Simulation summary

Calculations on rhombohedral Bi8Au3Ni (R-3, No. 148) with r2SCAN+rVV10 yield a formation energy of 0.0 eV per atom.
With r2SCAN, we obtain for tetragonal SnIn2Zr9 (P4/mmm, No. 123) a formation energy of -0.3 eV per atom.
Calculations on Sc2RuZn4 (P4/nmm) with r2SCAN yield a formation energy of -0.4 eV per atom.
Calculations on EuTh4As5 (C2/m) with r2SCAN+rVV10 yield a formation energy of -1.6 eV per atom.
Calculations on La6BiSe3S2 (C2/m) with r2SCAN+rVV10 yield a formation energy of -2.1 eV per atom.
With r2SCAN, we obtain for orthorhombic Zn5Pt6Mn (Cmmm, No. 65) a formation energy of -0.6 eV per atom.
Calculations on monoclinic Mo3AlSr6O14 (C2, No. 5) with r2SCAN+U yield a formation energy of -2.9 eV per atom.
With r2SCAN, we obtain for hexagonal La3S5 (P63/mcm, No. 193) a formation energy of -2.3 eV per atom.
With r2SCAN, we obtain for rhombohedral BiBa3RbO6 (R-3c, No. 167) a formation energy of -2.2 eV per atom.
With r2SCAN, we obtain for Ba3In2Ga2 (C2/m) a formation energy of -0.5 eV per atom.
Calculations on triclinic ordered Rb0.5Na0.5O2 (P-1, No. 2) with r2SCAN yield a formation energy of -0.9 eV per atom.
With r2SCAN, we obtain for tetragonal PtRhY2 (P4/mmm, No. 123) a formation energy of -1.1 eV per atom.
Calculations on rhombohedral PuYNa2O6 (R3, No. 146) with r2SCAN+U yield a formation energy of -2.7 eV per atom.
Calculations on SbAsSe3 (P21/m) with r2SCAN+rVV10 yield a formation energy of -0.1 eV per atom.
With r2SCAN, we obtain for orthorhombic ZnYTlS3 (Cmcm, No. 63) a formation energy of -1.4 eV per atom.
Calculations on cubic TaMgSr2O6 (Fm-3m, No. 225) with r2SCAN yield a formation energy of -3.0 eV per atom.